With GW (G0W0@r2SCAN), we obtain for CaAl2P2 [P63/mmc] (start: r²SCAN) a theoretical band gap of 1.23 eV.

With r2SCAN+rVV10, we obtain for SrN2 [I4/mmm] a theoretical band gap of 0.00 eV.

With r2SCAN+rVV10, we obtain for Ba<sub>2</sub>SrBr<sub>6</sub> [I4/mmm] a theoretical band gap of 4.85 eV.

Calculations on Nd<sub>3</sub>TaO<sub>7</sub> [Cmc2<sub>1</sub>] with r2SCAN (remark: 4f levels left out) yield a theoretical band gap of 4.07 eV.

Calculations on KCaI3 [R3c] with G0W0 with spin-orbit coupling yield a theoretical band gap of 6.27 eV.

With HSE06, we obtain for Cs4RbVO4 [I41/a] a theoretical band gap of 0.00 eV.

With r2SCAN, we obtain for Li<sub>4</sub>SCl<sub>2</sub> [R-3m] a theoretical band gap of 4.99 eV.

Calculations on YbZnGe [P6<sub>3</sub>mc] with r2SCAN yield a theoretical band gap of 0.00 eV.

With HSE06, we obtain for TiNF [Pbcm] a theoretical band gap of 2.19 eV.

With HSE06, we obtain for CsOCN [Ima2] a theoretical band gap of 5.99 eV.

Calculations on CuPt-ordered GaAlAs<sub>2</sub> with HSE06 yield a theoretical band gap of 1.63 eV.

Calculations on BaZnAsH [P-3m1] with HSE06+D3 yield a theoretical band gap of 1.41 eV.